PtTi in C2/m; RPA@r2SCAN (remark: doubtful: it includes the strain energy of another functional's geometry); relative total energy (P213 phase taken as zero) -51.10 meV per atom
VMnPd6 in P4/mmm, at 10 GPa; DFT (r2SCAN); calculated band-gap energy 0.00 eV
IrNb2O8Ru in Imm2, +1% biaxial strain parallel to (001); DFT-PBEsol; calculated band-gap energy 0.00 eV
Cd3Te4Zn in R3m; LMBJ; hole effective mass (harmonic mean over directions) 0.323 m₀
Fe3GeMn2 in P63/mmc; DFT-PBEsol; transverse sound velocity vt of the polycrystalline aggregate 3.263 km/s; Debye temperature from elastic constants 475.3 K
CoSiTa in F-43m, in the WCoSi lattice; DFT (LDA); maximum atom-resolved spin moment 0.000 μ_B
Ti2ReIr2CoAl2 in P-4m2; DFT (r2SCAN) (remark: without LO-TO splitting); highest phonon wavenumber at q = 0 (without LO–TO splitting) 382 cm⁻¹
CoGa2Zr in Cmcm; DFT-PBEsol (remark: without LO-TO splitting); highest phonon wavenumber at q = 0 (without LO–TO splitting) 274 cm⁻¹
ilmenite NiTiO3 in R-3, at 4 GPa; DFT (r2SCAN); ΔV/V0 -1.887 %
PbTe2 in I4/mcm; DFT (r2SCAN); compression modulus 41 GPa
KN2V in Fd-3m; mBEEF; calculated band-gap energy 0.77 eV
Ni in Fm-3m, -0.75% uniaxial strain along [111]; DFT-PBEsol; mean density of states in a window of roughly ±0.2 eV centred on EF 1.677 states/eV per atom; average Fermi velocity 2.807 10⁵ m/s; spin polarization near the Fermi level -79.92 %; maximum atom-resolved spin moment 0.601 μ_B; strain energy Es 0.674 meV per atom; σ (uniaxial, tension positive) -2.693 GPa; vs expt.: unstrained Ni (fcc, Fm-3m): ordered moment = 0.6 μB (for Ni, 0 K, neutron diffraction)
B-Ta2O5 in C2/c, +1.5% uniaxial strain along [100]; MACE-MPA-0 (machine-learned potential); strain energy Es 1.949 meV per atom; σ (uniaxial, tension positive) 3.349 GPa
Au2Ga2Sr in P4/nmm; MS-PBEl; mean density of states in a window of roughly ±0.2 eV centred on EF 0.426 states/eV per atom
Sn2Ta in P6422; DFT-PBEsol; mean density of states in a window of roughly ±0.2 eV centred on EF 0.505 states/eV per atom
Ag6CaPb2 in P4/mmm; DFT (LDA); calculated band-gap energy 0.00 eV